Task: estimate the DFT-r2SCAN result for La2PdSn8 in P4/mmm.
Answer: plasma energy ħω_p 4.63 eV, root mean square (RMS) electron velocity on the Fermi surface 6.23 ×10⁵ m/s, interconnect figure of merit ρλ 15.9 ×10⁻¹⁶ Ω m², lowest plasma frequency ωp 3.96 eV, largest principal value of ωp 4.93 eV and resistivity–mean free path product along the best axis 14.9 ×10⁻¹⁶ Ω m²

Q: What does DFT-r2SCAN give for CaMgP in I4/mmm?
A: The plasma energy ħω_p is 0.77 eV, the root mean square (RMS) electron velocity on the Fermi surface is 2.30 ×10⁵ m/s and the interconnect figure of merit ρλ is 200 ×10⁻¹⁶ Ω m².

Q: What does DFT-r2SCAN give for Ca2MgPt4Sn3 in P-4m2?
A: The plasma energy ħω_p is 4.55 eV, the root mean square (RMS) electron velocity on the Fermi surface is 5.86 ×10⁵ m/s, the interconnect figure of merit ρλ is 14.5 ×10⁻¹⁶ Ω m², the lowest plasma frequency ωp is 3.44 eV, the largest principal value of ωp is 5.01 eV and the resistivity–mean free path product along the best axis is 11.7 ×10⁻¹⁶ Ω m².

Q: What does DFT-r2SCAN give for Mg15Si in P-6m2?
A: The plasma energy ħω_p is 4.94 eV, the root mean square (RMS) electron velocity on the Fermi surface is 7.28 ×10⁵ m/s, the interconnect figure of merit ρλ is 15.5 ×10⁻¹⁶ Ω m², the lowest plasma frequency ωp is 4.91 eV, the largest principal value of ωp is 4.95 eV and the resistivity–mean free path product along the best axis is 15.5 ×10⁻¹⁶ Ω m².

Q: What does DFT-r2SCAN give for Sr2Cu4Zn5 in C2/m?
A: The plasma energy ħω_p is 4.06 eV, the root mean square (RMS) electron velocity on the Fermi surface is 5.43 ×10⁵ m/s, the interconnect figure of merit ρλ is 17.2 ×10⁻¹⁶ Ω m², the lowest plasma frequency ωp is 3.43 eV, the largest principal value of ωp is 4.37 eV and the resistivity–mean free path product along the best axis is 14.8 ×10⁻¹⁶ Ω m².

Q: What does DFT-r2SCAN give for AuZn4 in I4/m?
A: The plasma energy ħω_p is 8.11 eV, the root mean square (RMS) electron velocity on the Fermi surface is 12.5 ×10⁵ m/s, the interconnect figure of merit ρλ is 10.1 ×10⁻¹⁶ Ω m², the lowest plasma frequency ωp is 8.01 eV, the largest principal value of ωp is 8.29 eV and the resistivity–mean free path product along the best axis is 9.69 ×10⁻¹⁶ Ω m².

Q: What does DFT-r2SCAN give for BaPd3Si in Imma?
A: The plasma energy ħω_p is 3.35 eV, the root mean square (RMS) electron velocity on the Fermi surface is 4.60 ×10⁵ m/s, the interconnect figure of merit ρλ is 21.9 ×10⁻¹⁶ Ω m², the lowest plasma frequency ωp is 3.20 eV, the largest principal value of ωp is 3.56 eV and the resistivity–mean free path product along the best axis is 18.4 ×10⁻¹⁶ Ω m².

Task: estimate the DFT-r2SCAN result for CaAuSi in P-6m2.
Answer: plasma energy ħω_p 5.34 eV, root mean square (RMS) electron velocity on the Fermi surface 7.87 ×10⁵ m/s, interconnect figure of merit ρλ 14.6 ×10⁻¹⁶ Ω m², lowest plasma frequency ωp 4.54 eV, largest principal value of ωp 5.69 eV and resistivity–mean free path product along the best axis 14.2 ×10⁻¹⁶ Ω m²

Task: estimate the r²SCAN+rVV10 result for BaSr3Cu2 in C2/m.
Answer: plasma energy ħω_p 2.04 eV, root mean square (RMS) electron velocity on the Fermi surface 3.13 ×10⁵ m/s, interconnect figure of merit ρλ 40.3 ×10⁻¹⁶ Ω m², lowest plasma frequency ωp 1.89 eV, largest principal value of ωp 2.24 eV and resistivity–mean free path product along the best axis 34.5 ×10⁻¹⁶ Ω m²

Q: What does DFT-r2SCAN give for Y5Cu3 in P4/mmm?
A: The plasma energy ħω_p is 3.27 eV, the root mean square (RMS) electron velocity on the Fermi surface is 3.27 ×10⁵ m/s, the interconnect figure of merit ρλ is 17.1 ×10⁻¹⁶ Ω m², the lowest plasma frequency ωp is 2.05 eV, the largest principal value of ωp is 3.73 eV and the resistivity–mean free path product along the best axis is 13.5 ×10⁻¹⁶ Ω m².

Q: What does DFT-r2SCAN give for MoPt2Zn in P4/mmm?
A: The plasma energy ħω_p is 4.61 eV, the root mean square (RMS) electron velocity on the Fermi surface is 4.90 ×10⁵ m/s, the interconnect figure of merit ρλ is 14.1 ×10⁻¹⁶ Ω m², the lowest plasma frequency ωp is 4.43 eV, the largest principal value of ωp is 4.94 eV and the resistivity–mean free path product along the best axis is 13.0 ×10⁻¹⁶ Ω m².

Q: What does DFT-r2SCAN give for LaB2C2 in P4/mbm?
A: The plasma energy ħω_p is 4.71 eV, the root mean square (RMS) electron velocity on the Fermi surface is 7.42 ×10⁵ m/s, the interconnect figure of merit ρλ is 17.3 ×10⁻¹⁶ Ω m², the lowest plasma frequency ωp is 3.59 eV, the largest principal value of ωp is 5.18 eV and the resistivity–mean free path product along the best axis is 14.6 ×10⁻¹⁶ Ω m².

Task: estimate the DFT-r2SCAN result for ZrTi2Te in Cmcm.
Answer: plasma energy ħω_p 2.95 eV, root mean square (RMS) electron velocity on the Fermi surface 3.40 ×10⁵ m/s, interconnect figure of merit ρλ 20.3 ×10⁻¹⁶ Ω m², lowest plasma frequency ωp 2.35 eV, largest principal value of ωp 3.31 eV and resistivity–mean free path product along the best axis 16.8 ×10⁻¹⁶ Ω m²

Q: What does r²SCAN+rVV10 give for SeBr2 in Fd-3m?
A: The plasma energy ħω_p is 0.61 eV, the root mean square (RMS) electron velocity on the Fermi surface is 2.75 ×10⁵ m/s and the interconnect figure of merit ρλ is 544 ×10⁻¹⁶ Ω m².

Task: estimate the DFT-r2SCAN result for Co2ZnAl in P4/mmm.
Answer: plasma energy ħω_p 4.75 eV, root mean square (RMS) electron velocity on the Fermi surface 4.76 ×10⁵ m/s, interconnect figure of merit ρλ 10.7 ×10⁻¹⁶ Ω m², lowest plasma frequency ωp 4.52 eV, largest principal value of ωp 4.85 eV and resistivity–mean free path product along the best axis 10.2 ×10⁻¹⁶ Ω m²

Task: estimate the DFT-r2SCAN result for ScCoGe in P-62m.
Answer: plasma energy ħω_p 2.42 eV, root mean square (RMS) electron velocity on the Fermi surface 3.62 ×10⁵ m/s, interconnect figure of merit ρλ 33.3 ×10⁻¹⁶ Ω m², lowest plasma frequency ωp 1.17 eV, largest principal value of ωp 3.85 eV and resistivity–mean free path product along the best axis 13.9 ×10⁻¹⁶ Ω m²